Simulation summary

1. amorphous InGaZnO4 with 6.9 OH per nm², N atom (in C11H24N3Zr; bonded to H, 2 C and Zr; donating an H bond to O) of reacted ZrCp(NMe2)3 (turned into C11H24N3Zr (with H from the slab, on Ga and O)), coverage 0.86 per nm²: HSE06 ΔSCF on r2SCAN+rVV10 geometries (remark: its lab check passed, but had no case like this; one small patch, and a learned potential made the glass; the surface is metastable, as it has a lower form; other products may be lower) core-level N 1s binding energy (from the vacuum level of the adsorbate-free surface, calibrated to one measured line) 404.72 eV
2. HCl adsorbed on hydroxylated anatase TiO2(001), with 4.7 terminal OH per nm², coverage 0.78 per nm², intact: r2SCAN+rVV10 (remark: the real surface's reconstruction is left out) net Bader charge on the adsorbate -0.03 e, vacuum level shift on adsorption 0.47 eV
3. L12 Zn3Nb: TASK (remark: not checked against measurements) Fermi surface area summed over both spins 20.4 Å⁻², mean Fermi velocity 6.85 ×10⁵ m/s, density of states at the Fermi level 0.305 states/(eV atom)
4. NH3 adsorbed on bare W(110), coverage 0.88 per nm², intact: vdW-DF2 shortest bond from adsorbate N to surface W 2.37 Å